orthorhombic Al1 Cu1 Ga1 Li1 Se4 [No. 39] by DFT-PBEsol → formation energy -0.73 eV/atom
rhombohedral Zr3N4 (zirconium(IV) nitride) [No. 166] by LAK (remark: doubtful: it includes the strain energy of another functional's geometry) → formation energy -1.72 eV/atom
Hf4BN3 [Pm-3m] by SevenNet-0 (machine-learned potential) → formation energy -1.53 eV/atom
triclinic Al2 C6 Cl10 N2 Se4 [No. 2] by HSE06+D3(BJ) (remark: doubtful: it includes the strain energy of another functional's geometry) → formation energy -0.51 eV/atom
TiNiSi-type TiPtGe by rVV10 (remark: doubtful: it includes the strain energy of another functional's geometry) → formation energy -0.67 eV/atom
orthorhombic As1 Ge1 La4 Se2 [No. 74], Imma ordering, 62% unlike pairs by MS-PBEl (remark: doubtful: it includes the strain energy of another functional's geometry) → formation energy -1.70 eV/atom
monoclinic Li3 Mg1 Ru4 Zn4 [No. 8] by BLYP (remark: doubtful: it includes the strain energy of another functional's geometry) → formation energy -0.06 eV/atom
tetragonal ScNbO4 (scandium niobate) [No. 141] by DFT-HSE06 (remark: doubtful: it includes the strain energy of another functional's geometry) → formation energy -3.12 eV/atom
Zr5Sb4 [P63/mcm] by PET-MAD-S 1.6 (machine-learned potential) → formation energy -0.79 eV/atom
rhombohedral Pd3 Se5 W1 [No. 146] by LAK (remark: doubtful: it includes the strain energy of another functional's geometry) → formation energy 0.07 eV/atom
hexagonal Ga2 Pd1 Pt1 Ti2 [No. 187] by RPA@r2SCAN → formation energy -0.79 eV/atom
tetragonal F4 La1 Li1 [No. 123] by DFT-r2SCAN → formation energy -3.94 eV/atom
InGa3AsSb3 [Amm2] by DFT (LDA) → formation energy -0.15 eV/atom
tetragonal Ba2 Cd1 F6 [No. 139] by r2SCAN+D3(BJ) (remark: doubtful: it includes the strain energy of another functional's geometry) → formation energy -3.54 eV/atom
monoclinic Cd1 I1 Sb1 Se2 [No. 12] by DFT-PBEsol → formation energy -0.46 eV/atom
rhombohedral C4 Ge5 Si5 [No. 160] by DFT-PBEsol → formation energy 0.47 eV/atom
hexagonal C2 Ga2 Nb1 Zr3 [No. 187] by MACE-MPA-0 (machine-learned potential) → formation energy -0.71 eV/atom
rhombohedral Ag1 Mg1 Pt3 Si1 [No. 160] by DFT-PBEsol → formation energy -0.60 eV/atom
β-quartz-type aluminum phosphate by DFT (LDA) → formation energy -2.84 eV/atom [experimental value: AlPO4 (phase not stated): formation enthalpy = -1733.8 kJ/mol (single crystal, 298 K)]
trigonal Ag1 Al6 Co2 Cu1 [No. 156] by MACE-MPA-0 (machine-learned potential) → formation energy -0.28 eV/atom
rhombohedral B3 V1 [No. 166] by SCAN (remark: doubtful: it includes the strain energy of another functional's geometry) → formation energy -0.49 eV/atom
cubic B12 Ta1 [No. 225] by DFT-HSE06 (remark: doubtful: it includes the strain energy of another functional's geometry) → formation energy 0.01 eV/atom
tetragonal P1 Si1 Te2 Ti2 [No. 115] by r2SCAN+D3(BJ) → formation energy -0.82 eV/atom
tetragonal Sb1 Zn2 Zr1 [No. 119] by DFT-HSE06 → formation energy -0.38 eV/atom